Simulation summary

| Compound | System | Theory | Remark | Distance between the attacked B and the leaving N [Å] | Interatomic distance from the attacked B center to the Br of the reacting molecule [Å] | Distance between the Br of the molecule and the transferred H [Å] | Separation between the departing nitrogen and the hydrogen being transferred [Å] |
|---|---|---|---|---|---|---|---|
| amorphous Si<sub>28</sub>B<sub>24</sub>N<sub>54</sub>C<sub>8</sub>H<sub>10</sub> cell representing SiBCN with 8 at.% H | reaction B-N + HBr → B-Br + H-N of one molecule with one B-N bond, at one 1.44 Å bond picked as typical, with the attacked B bonded to 2 N and 1 C, and the leaving N to 2 B and 1 Si at angles of 98° and 129° to the bond, with the molecule beside it, before it reacts | r2SCAN+rVV10 | the glass is a bond-switching model | 1.50 | 2.16 | 1.48 | 2.32 |